According to r2SCAN meta-GGA, AgCuZnSiTe4 (Pc) has a ΔE$_{f}$ of -0.22 eV/atom.
At the r2SCAN meta-GGA level, Y2W3O12 (C2/c) shows a ΔE$_{f}$ of -2.87 eV/atom. Experiment gives Y2W3O12 (Pbcn) a formation enthalpy of -4740 kJ/mol.
At the r2SCAN meta-GGA level, Fr$_{2}$Rb$_{2}$Se (R-3m, #166) shows a ΔE$_{f}$ of -0.69 eV/atom.
At the HSE06 hybrid DFT level, LaYAl$_{2}$O$_{6}$ (Pmc2$_{1}$, #26) shows a ΔE$_{f}$ of -3.43 eV/atom.